Computed values

compound, space group, theory, real relative permittivity (n² − k²) at 633 nm, ε_2 at 633 nm
EuNiAl4Si2, No. 123, r2SCAN, 9.3, 22
CaCuAuP, No. 129, r2SCAN, 0.18, 8.9
La2AuZn3Al4, No. 115, r2SCAN, -0.93, 26
CaZnGaAl2, I4mm, r2SCAN, 16, 29
La2Pd3GaAl4, No. 115, r2SCAN, -5.8, 15
Pd3VTe4, R3m, r2SCAN+rVV10, 3.4, 13
La2MgNi3Ga4, No. 115, r2SCAN, -7.0, 15
Sc2NiPd, P4/mmm, r2SCAN, -2.5, 7.6
ScNi2Si2, No. 139, r2SCAN, -0.84, 9.8
Y3IrPdAl2Sn2, No. 38, r2SCAN, 5.3, 16
W3NiIr4, No. 139, r2SCAN, 6.1, 38
Hf3Au5, P4/mmm, r2SCAN, 4.4, 18